Simulation summary

crystal & symmetry & system & method & remark & result \\
\hline
3C-SiC & F-43m & Li on C's site, charge +3, Li relaxed off the site, like an interstitial beside a vacancy & r2SCAN meta-GGA & - & minimum principal value of the onsite force-constant tensor Φ$_{ii}$ of the lithium atom 8.7 eV/Å²; on-site IFC of Li (intermediate axis) 13.0 eV/Å²; on-site spring constant k$_{max}$ of lithium in the direction of greatest stiffness 13.0 eV/Å² \\
β-gallium(III) oxide & - & lithium interstitial (Li$_{\mathrm{i}}$), charge state +1 & r2SCAN meta-GGA & - & minimum principal value of the onsite force-constant tensor Φ$_{ii}$ of the lithium atom 3.1 eV/Å²; on-site IFC of Li (intermediate axis) 6.2 eV/Å²; on-site spring constant k$_{max}$ of lithium in the direction of greatest stiffness 16.7 eV/Å² \\
wurtzite AlN & P63mc & Li on Al's site, neutral, 2 unpaired electrons & GGA-PBEsol & its small supercell probably lowers the symmetry; rough, as its electronic state depends on the k-points; sensitive to a small gap between the defect's levels & minimum principal value of the onsite force-constant tensor Φ$_{ii}$ of the lithium atom 3.3 eV/Å²; on-site IFC of Li (intermediate axis) 4.8 eV/Å²; on-site spring constant k$_{max}$ of lithium in the direction of greatest stiffness 6.1 eV/Å² \\
gallium nitride & - & lithium substituting for gallium (Li$_{\mathrm{Ga}}$), charge state -2 & HSE06 hybrid DFT & - & minimum principal value of the onsite force-constant tensor Φ$_{ii}$ of the lithium atom 5.3 eV/Å²; on-site IFC of Li (intermediate axis) 5.9 eV/Å²; on-site spring constant k$_{max}$ of lithium in the direction of greatest stiffness 5.9 eV/Å² \\
diamond cubic Si & Fd-3m & Li on Si's site, charge -1, 2 unpaired electrons & HSE06 hybrid DFT & rough, as its electronic state depends on the k-points; rough, as an atom is too loosely held to be harmonic & minimum principal value of the onsite force-constant tensor Φ$_{ii}$ of the lithium atom 3.2 eV/Å²; on-site IFC of Li (intermediate axis) 3.2 eV/Å²; on-site spring constant k$_{max}$ of lithium in the direction of greatest stiffness 6.3 eV/Å² \\
wurtzite beryllium oxide & - & lithium substituting for beryllium (Li$_{\mathrm{Be}}$), charge state -1 & r2SCAN meta-GGA & - & minimum principal value of the onsite force-constant tensor Φ$_{ii}$ of the lithium atom 9.4 eV/Å²; on-site IFC of Li (intermediate axis) 10.9 eV/Å²; on-site spring constant k$_{max}$ of lithium in the direction of greatest stiffness 10.9 eV/Å² \\
zinc-blende InP & F-43m & interstitial Li, charge +1 & GGA-PBEsol & - & direction-independent on-site spring constant k of lithium 2.5 eV/Å² \\
c-indium(III) oxide & - & lithium substituting for indium (Li$_{\mathrm{In}}$), In(C2) site, q = -2 & r2SCAN meta-GGA & rough, as an atom is too loosely held to be harmonic & minimum principal value of the onsite force-constant tensor Φ$_{ii}$ of the lithium atom 1.5 eV/Å²; on-site IFC of Li (intermediate axis) 2.4 eV/Å²; on-site spring constant k$_{max}$ of lithium in the direction of greatest stiffness 2.7 eV/Å² \\
diamond-cubic Ge & Fd-3m & interstitial Li, charge +1 & r2SCAN meta-GGA & - & direction-independent on-site spring constant k of lithium 2.9 eV/Å² \\
zinc-blende GeSi & F$\bar{4}$3m, cubic & lithium interstitial (Li$_{\mathrm{i}}$), ordered cell, defect charge +1 & GGA-PBEsol & - & direction-independent on-site spring constant k of lithium 3.3 eV/Å² \\
C & Fd-3m & interstitial Li, charge -1 & GGA-PBEsol & from a small supercell, whose images affect the defect strongly & minimum principal value of the onsite force-constant tensor Φ$_{ii}$ of the lithium atom 18.5 eV/Å²; on-site IFC of Li (intermediate axis) 20.3 eV/Å²; on-site spring constant k$_{max}$ of lithium in the direction of greatest stiffness 36.1 eV/Å² \\